Simulation summary

PBEsol+D3(BJ) run on La₆Ag₅Al, (010) surface slab, about 8 Å thick ({110} on the underlying cubic axes), with Mg for the outermost Ag (remark: doubtful) finished: DOS near EF (about ±0.2 eV) = 1.226 states/eV per atom
DFT-HSE06 run on 2H-NbS₂, C atom occupying a S lattice site, 1 in 16 (remark: doubtful: it includes the strain energy of another functional's geometry) finished: substitution energy = 2.53 eV
HISS run on trigonal Ca₂RuZn₆ (0001) surface (P3̄m1, #164), 17.4 Å film finished: DOS near EF (about ±0.2 eV) = 0.373 states/eV per atom
DFT-HSE06 run on tetragonal CaCu₂As₂ (P4/nmm, #129) (remark: doubtful: it includes the strain energy of another functional's geometry) finished: heat of formation = -0.58 eV per atom
DFT-PBEsol run on rhombohedral Mg₂Ta₂Ir₃ (R3̄m, #166), neutral Ta-on-Mg antisite, 28-atom cell finished: DOS near EF (about ±0.4 eV) = 0.440 states/eV per atom
DFT-HSE06 run on monoclinic TiIrAu (1 0 0) surface (C2/m, #12), 8.7 Å film finished: DOS near EF (about ±0.2 eV) = 0.590 states/eV per atom
DFT-r2SCAN run on tetragonal La₂Ir₃PtSn₄ (P4̄m2, #115) finished: a-axis lattice constant = 4.515 angstrom, c-axis lattice parameter = 10.86 angstrom
r2SCAN+D3(BJ) run on trigonal Mg₂Al₂Se₃Te₂ (P3̄m1, #164), neutral Al-on-Mg antisite, 36-atom cell finished: average outward breathing displacement of the defect's nearest neighbours = -0.070 angstrom, maximum host-atom displacement Δr_max = 0.074 angstrom
DFT-HSE06 run on orthorhombic HfIrAl₂ (Cmcm, #63), Ru atom occupying an Ir lattice site, 1 in 8 finished: DOS near EF (about ±0.4 eV) = 0.373 states/eV per atom
DFT-PBEsol run on tetragonal Fe₉CoPt₂ (P4/mmm, #123), Ru atom occupying a Fe lattice site (site 1 of 4), 1 in 18 finished: DOS near EF (about ±0.4 eV) = 0.950 states/eV per atom, spin polarization around the Fermi energy = -30.71 %, net spin magnetisation per cell = 50.86 Bohr magnetons, highest spin moment of any atom = 2.840 Bohr magnetons
optB86b-vdW run on CrAl2 (I41/amd), (001) surface, 17.3 Å film finished: DOS near EF (about ±0.2 eV) = 0.647 states/eV per atom, spin polarization around the Fermi energy = 20.03 %, highest spin moment of any atom = 3.137 Bohr magnetons
RS-DDH run on rhombohedral perovskite BiAlO₃, P atom occupying a Bi lattice site, 1 in 8 finished: computed widest DOS gap near the Fermi level EF = 3.958 eV, computed energy of the lowest unoccupied state relative to the highest occupied state = 3.958 eV